Simulation summary

Within PBE0, Na2Ni3Mn2Sn2O10 (P-1) is found to have a computed minimum direct band gap of 4.06 eV, a crystallographic density Dx of 5.72 g/cc and an energy above the lowest-energy combination of other phases of 39 meV per atom.

barium cerium nitride (BaCeN2) (P6_3/mmc) was studied in HSE06 hybrid DFT, where its computed minimum direct band gap equals 1.64 eV, its crystallographic density Dx equals 7.02 g/cc and its energy above the lowest-energy combination of other phases equals -35 meV per atom.

Within HSE06 hybrid DFT, strontium magnesium molybdenum nitride (SrMgMo2N4) (P-3m1) is found to have a computed minimum direct band gap of 1.98 eV.

strontium bismuth oxide (Sr3BiO5) (C2/c) was studied in r2SCAN meta-GGA, where its computed minimum direct band gap equals 1.83 eV.

barium tantalum oxide (BaTa4O11) (P6_322) was studied in r2SCANh, where its computed minimum direct band gap equals 4.94 eV, its bandgap calculated with spin–orbit coupling (SOC) equals 4.61 eV, its crystallographic density Dx equals 8.06 g/cc and its energy above the lowest-energy combination of other phases equals 12 meV per atom.

Within r2SCAN+rVV10, In2 Sb1 Te5 (P-3m1) is found to have a computed minimum direct band gap of 0.32 eV.

FeGaN2 (P3m1) was studied in HSE06 hybrid DFT, where its computed minimum direct band gap equals 2.91 eV.

AlMo2(BO3)3 (P-3c1) was studied in HSE06 hybrid DFT, where its computed minimum direct band gap equals 3.63 eV, its crystallographic density Dx equals 4.73 g/cc and its energy above the lowest-energy combination of other phases equals 12 meV per atom.

Within HSE06 hybrid DFT, lead iron oxide (PbFe2O4) (Ama2) is found to have a computed minimum direct band gap of 4.17 eV, a crystallographic density Dx of 5.77 g/cc and an energy above the lowest-energy combination of other phases of 4 meV per atom.

Within r2SCAN+rVV10, CuAuGeSe3 (P-1) is found to have a computed minimum direct band gap of 0.99 eV.

Within HSE06 hybrid DFT, cadmium iridium oxide (Cd3IrO6) (Ia-3) is found to have a computed minimum direct band gap of 1.67 eV.

Within HSE06 hybrid DFT, calcium vanadium oxide (Ca4VO5) (R-3m) is found to have a computed minimum direct band gap of 2.91 eV.